{"formula": "Dy-doped monoclinic HfO2 (P21/c) with Dy on 12.5% of cation sites and charge-compensating vacancies on 3.12% of O sites", "case": "stress-free, one quasi-random Hf28Dy4O62 cell", "xc": "DFT (LDA)", "remark": "not checked against measurements; 4f levels left out", "computed band-gap energy (counting any defect levels) [eV]": 3.66}
{"formula": "polar orthorhombic (Pca21) ZrO2 with Sc on 6.25% of the cation sites and compensating vacancies on 1.56% of the O sites", "case": "stress-free, one quasi-random Zr30Sc2O63 cell, lowest unconstrained path found for polarization reversal in 32 formula units", "xc": "HSE06 on r2SCAN+rVV10 geometries", "computed band-gap energy (at the transition state) [eV]": 5.43}
{"formula": "ilmenite-type LaGaO3", "case": "stress-free, space group R-3", "xc": "HSE06 on r2SCAN+rVV10 geometries", "remark": "not checked against measurements; the ilmenite-type cell is probably only metastable; the ilmenite-type cell's phonons weren't tested", "computed band-gap energy [eV]": 5.38}
{"formula": "HfO2:(Y,F) in the polar Pca2₁ phase, 6.25% cation-site Y and 3.12% anion-site F", "case": "stress-free, one quasi-random Hf30Y2O62F2 cell", "xc": "HSE06 on r2SCAN+rVV10 geometries", "remark": "not checked against measurements", "computed band-gap energy (counting any defect levels) [eV]": 6.11}
{"formula": "180° domain wall on (010) in polar orthorhombic (Pca21) HfO2", "case": "with the tetragonal pattern reversed and the polar layers in register, which is locally Pbca, at +1% biaxial strain across the polar axis", "xc": "HSE06 on r2SCAN+rVV10 geometries", "remark": "not checked against measurements", "computed band-gap energy (of a single domain, on the supercell's k-mesh) [eV]": 6.10, "computed band-gap energy (with the walls, on the supercell's k-mesh) [eV]": 5.99, "valence band maximum referenced to the monodomain VBM [eV]": -0.01, "ΔE_CBM (vs. single domain) [eV]": -0.12}
{"formula": "Pca21-phase Hf0.5Zr0.5O2 with yttrium on 6.25% of its cation sites, 1.56% of its O sites vacant to compensate and a further 1.56% vacant without compensation", "case": "stress-free, one quasi-random Hf15Zr15Y2O62 cell", "xc": "HSE06 on r2SCAN+rVV10 geometries", "remark": "not checked against measurements", "computed band-gap energy (counting any defect levels) [eV]": 1.94}
{"formula": "Pca2₁ ZrO2 with Lu on 12.5% and Ta on 12.5% of the cation sites", "case": "stress-free, one quasi-random Zr24Lu4Ta4O64 cell", "xc": "DFT-HSE06", "remark": "not checked against measurements", "computed band-gap energy (counting any defect levels) [eV]": 5.24}
{"formula": "tetragonal (P42/nmc) ZrO2 with Sr on 9.38% of the cation sites and compensating vacancies on 4.69% of the O sites", "case": "stress-free, one quasi-random Zr29Sr3O61 cell", "xc": "DFT-r2SCAN", "remark": "not checked against measurements; the tetragonal cell is distorted, and is tetragonal only on average; nearer to cubic than to tetragonal", "computed band-gap energy (counting any defect levels) [eV]": 4.07}
{"formula": "rs-MgO", "case": "(111) film at +1% biaxial strain, space group R-3m", "xc": "DFT-PBEsol", "remark": "not checked against measurements", "computed band-gap energy [eV]": 4.42}
{"formula": "a stack of MoSe2, WSe2 and MoSe2 (bottom to top) in AbA BcB AbA stacking", "case": "sites lettered from the bottom, anions in capitals, strained to a common lattice", "xc": "optB86b-vdW", "remark": "not checked against measurements", "computed band-gap energy [eV]": 1.05}
{"formula": "non-polar orthorhombic Hf0.5Zr0.5O2 (space group Pbcn) co-doped with 12.5 cat.% In and 12.5 cat.% Nb", "case": "stress-free, one quasi-random Hf12Zr12In4Nb4O64 cell", "xc": "HSE06 on r2SCAN+rVV10 geometries", "remark": "not checked against measurements", "computed band-gap energy (counting any defect levels) [eV]": 5.04}
{"formula": "wurtzite Ga0.75Sc0.25N with Gd on 12.5% of the cation sites", "case": "stress-free, one quasi-random Ga30Sc12Gd6N48 cell", "xc": "HSE06 on r2SCAN+rVV10 geometries", "remark": "this method missed its lab check; 4f levels left out", "computed band-gap energy (counting any defect levels) [eV]": 3.38}